Compound	Space group	Theory	Enthalpy of formation [eV/atom]
CuAlGeTe₄	I-4, No. 82	r2SCAN meta-GGA	-0.27
Zr3Cu4Ge4	Immm	DFT (PBEsol)	-0.55
VCr₃	Fm-3m, No. 225	OFR2	-0.03
Cu3MoSe4	P-43m	r²SCAN+rVV10	-0.32
SrAgSF	P4/nmm	r2SCAN meta-GGA	-2.27
Ca₃TeO₆	R-3, No. 148	r2SCAN meta-GGA	-2.62
LuMnSi	Pnma, No. 62	r2SCAN meta-GGA	-0.66
Nd₃P₂Te	P-3m1, No. 164	r2SCAN meta-GGA	-1.84
BaCaGe	Pnma	r2SCAN meta-GGA	-0.72
SrCa₂O₃	P-3m1, No. 164	r2SCAN meta-GGA	-3.11
BaSr₃Y₂Os₂O₁₂	Pn-3, No. 201	r2SCAN meta-GGA	-2.75
BaAg2GeS4	I-42m	HSE06+D3	-0.94